{"compound": "Ag2PbZrF8", "space_group": "Pmmm", "method": "r2SCAN shifted to the HSE06 gap", "onset of direct absorption at 1 per μm [eV]": 5.22, "theoretical onset above band gap [eV]": 0.36, "onset of direct absorption at 10 per μm [eV]": 5.58, "direct absorption at 589 nm [per μm]": 0.00, "efficiency of an ideal solar cell 0.5 μm thick by direct absorption [%]": 0.0}
{"compound": "C5H9N3S", "space_group": "No. 2", "method": "r2SCAN+rVV10", "elastic constant (C45) [GPa]": -4.0, "elastic constant (C46) [GPa]": 4.8, "elastic constant (C56) [GPa]": -2.4}
{"compound": "SrCu2SiP", "space_group": "No. 107", "method": "r2SCAN", "interband ε2 (0.5 eV)": 8.6, "interband ε2 (0.75 eV)": 7.5, "interband ε2 (1 eV)": 5.0, "interband ε2 (1.25 eV)": 4.8, "interband ε2 (1.5 eV)": 8.5, "interband ε2 (2 eV)": 14}
{"compound": "Rb2MnZr2Se6", "space_group": "No. 12", "method": "r2SCAN+rVV10", "energy of formation [eV per atom]": -1.48}
{"compound": "Cm3Os2O10", "space_group": "No. 2", "method": "r2SCAN", "electrons per atom (filled shells, O 2p)": 4.8, "band centre from the Fermi level (filled shells, O 2p) [eV]": -3.86}
{"compound": "Y2W2C3", "space_group": "C2/m", "method": "r2SCAN", "interband ε2 (3 eV)": 9.5, "interband ε2 (5 eV)": 9.0}
{"compound": "Cs3SrMg2Cl9", "space_group": "No. 164", "method": "r2SCAN+rVV10", "nearest neighbours (Mg–Cl) [Å]": 2.48, "nearest neighbours (Sr–Cl) [Å]": 2.81, "nearest neighbours (Cs–Cl) [Å]": 3.65}
{"compound": "LaCu2Sn", "space_group": "No. 194", "method": "r2SCAN", "energy of formation [eV per atom]": -0.39}